DFT results

Hf(CN2)2 (hafnium carbodiimide) (Pbcn, #60), evaluated at temperature T = 300 K by r2SCAN => median mean free path Λ of thermal energy carriers 21 nm, median relaxation time of heat-carrying phonons 7.7 ps
Ir2Rh3La8 (C2/m, #12), 193Ir Mössbauer effect by r2SCAN => δ_IS (Ir, rel. to Ir metal) 3.60 mm/s, Mössbauer quadrupole splitting of iridium -0.70 mm/s, zz component of the Ir electric-field-gradient tensor in its principal axis system -4.16 ×10²¹ V/m², EFG asymmetry parameter η at the Ir site 0.78
Rh4Ni4Cr3 (Immm, #71) by r2SCAN => formation energy per atom -0.03 eV/atom
ScIr3B3 (P63/m), 193Ir Mössbauer spectrum by r2SCAN => Mössbauer quadrupole splitting of iridium 2.50 mm/s, zz component of the Ir electric-field-gradient tensor in its principal axis system 16.1 ×10²¹ V/m², EFG asymmetry parameter η at the Ir site 0.24
R3c BaB2O4(11-20) on R-3m Bi2Te2S(0001) by r²SCAN+rVV10 with HSE06 band edges (remark: this method missed its lab check) => conduction band offset of BaB2O4 with respect to Bi2Te2S 4.61 eV
YAuTe2 (R3m) by r²SCAN+rVV10 => single-axis rms displacement u_rms (Y, 0 K) 0.043 Å, single-axis rms displacement u_rms (Au, 0 K) 0.042 Å, single-axis rms displacement u_rms (Te, 0 K) 0.041 Å
BaIrO3 (barium iridium trioxide) (P63mc, #186) by r2SCAN => zz component of the Ir electric-field-gradient tensor in its principal axis system 26.2 ×10²¹ V/m², EFG asymmetry parameter η at the Ir site 0.00
Rh4FeCr3 (I4/mmm, #139) by r²SCAN+SOC => iron orbital moment m_orb for S ∥ c 0.051 μB, rhodium orbital moment m_orb for S ∥ c 0.016 μB, orbital moment per Fe atom (M ∥ a) 0.053 μB, orbital moment per Rh atom (M ∥ a) 0.015 μB